| formula | symmetry | case | functional | remark | result |
|---|---|---|---|---|---|
| amorphous SiO$_{2}$ surface bearing 4.1 OH groups per nm² | - | reaction O-H* + MoCl5 → O-MoCl4* + HCl at a full inhibitor layer of tris(dimethylamino)(methyl)silane (bound by SiMe(NMe2)3 + H* → SiC5H15N2* + C2H7N; 1.4 per nm²), in-plane cell area 1.45 nm², pressure of the gas 10 Pa | transition-state theory on optB88-vdW//r2SCAN+rVV10 | not checked against measurements; from a constrained structure, not a true saddle; one patch of a glass that a learned potential made; the adsorbed precursor is ionized, so this holds only at about one per cell; the slab has a lower form; with estimated vibrations | Arrhenius activation energy of the surface reaction starting from the adsorbed state at 400 °C 0.59 eV; log10 of the first-order rate constant for reaction of the adsorbed species, in s⁻¹, at 400 °C 7.8 |
| bare non-crystalline InGaZnO$_{4}$ | - | Si atom (bonded to 3 C and Cl) of intact adsorbed SiMe3Cl, surface concentration Γ = 0.86 nm⁻² | r2SCAN ΔSCF on r2SCAN+rVV10 geometries | not checked against measurements; one small patch, and a learned potential made the glass; at best metastable, as a reacted form is lower | Si 2p3/2 core-electron binding energy shift (ΔCEBE) from the Si site with 3 C and one Cl as bonded neighbours in an isolated SiMe3Cl molecule 0.56 eV; initial-state part of the Si 2p3/2 shift (relative to Si bonded to 3 C and Cl in gaseous SiMe3Cl) 1.54 eV; final-state (screening) part of the Si 2p3/2 shift (relative to Si bonded to 3 C and Cl in gaseous SiMe3Cl) -0.98 eV |
| Ru | P6$_{3}$/mmc, #194 | Ca replacing Ru at the I$_{1}$ fault, (0001) plane, | PBEsol on r2SCAN geometries | not checked against measurements; the reference site may not be converged | ΔE$_{seg}$ (site adjacent to the fault plane, nearest position, negative = segregation favored) -0.592 eV |
| amorphous HfO$_{2}$ surface bearing 6.7 OH groups per nm² | - | reaction Ru(EtCp)2 → Ru(EtCp)* + EtCp* (Ru(EtCp)2 = bis(ethylcyclopentadienyl)ruthenium), in-plane cell area 1.19 nm², pressure of the gas 10 Pa | transition-state theory on r2SCAN+rVV10 | this method missed its lab check on sticking probabilities; crowded by its periodic images; one patch of a glass that a learned potential made; the product can fall back, so it assumes a further step that takes 1 s; the saddle may be that of another motion; with estimated vibrations | log10 of the site-normalised net rate (s⁻¹) at 150 °C, parallel reactions not considered -35.0; log10 of the site-normalised net rate (s⁻¹) at 250 °C, parallel reactions not considered -29.6; log10 of the site-normalised net rate (s⁻¹) at 350 °C, parallel reactions not considered -27.2; log10 of the site-normalised net rate (s⁻¹) at 450 °C, parallel reactions not considered -25.5 |